First-principles data

r2SCAN with HSE06 band edges predicts that a F-on-O substitution (FO) in WO<sub>3</sub> (tungsten trioxide) in P2<sub>1</sub>/c (Wyckoff 4e, CN = 2 (W), ⟨d⟩ = 1.91 Å, μ = μ(pure element) for each species) (remark: not checked against measurements) has a defect formation enthalpy with the Fermi energy at midgap of -2.25 eV and an energetically most favorable charge state, Fermi level halfway between VBM and CBM of 1 e.
a collision-limit estimate on ωB97M-V//PBE0-D3(BJ) predicts that the gas-phase reaction [Mg(NHtBu)2]2 → 2 Mg(NHtBu)2 (remark: not checked against measurements) has an upper-bound log10 k(p→∞) at 200 °C, with k in s⁻¹ of -7.0, an upper-bound log10 k(p→∞) at 300 °C, with k in s⁻¹ of -2.0 and an upper-bound log10 k(p→∞) at 400 °C, with k in s⁻¹ of 1.5.
r2SCAN+rVV10 predicts that one H2O molecule in vitreous AlN (guest stationary in the most stable position of one cell, its centre 1.83 Å from the nearest atom of the empty glass, nearest guest–host pair H–N at 1.36 Å) (remark: a learned potential made the glass; bonds of the glass change; for the intact gas, which may also react with the glass) has a highest harmonic vibrational wavenumber of the guest in the rigid glass of 2940 1/cm, a 2nd highest harmonic frequency of the guest (host atoms fixed) of 2020 1/cm, a rigid-host harmonic frequency ω of guest mode 3 (in descending order of frequency) of 1620 1/cm, a harmonic vibrational frequency of the guest's 4th highest mode with the glass atoms frozen of 1360 1/cm, a harmonic vibrational frequency of the guest's 5th highest mode with the glass atoms frozen of 1130 1/cm and a harmonic vibrational frequency of the guest's 6th highest mode with the glass atoms frozen of 870 1/cm.
PBEsol ΔSCF on r2SCAN geometries gives the O vacancy next to a F-on-O substitution (VO–FO) in monoclinic zirconia in P2<sub>1</sub>/c (charge -1, on the O site with 4 Zr at 2.15 to 2.27 Å and the O site with 3 Zr at 2.05 to 2.16 Å, atom: O with 3 Zr at 2.05 to 2.15 Å, 3.6 Å from the defect) (remark: such values missed their lab check; less sure, as charge may have moved towards the hole) a ΔE<sub>B</sub>(O 1s) relative to the same site in the perfect lattice of -0.39 eV and an O 1s core-level binding energy shift relative to the average over O sites in the perfect crystal of -0.62 eV.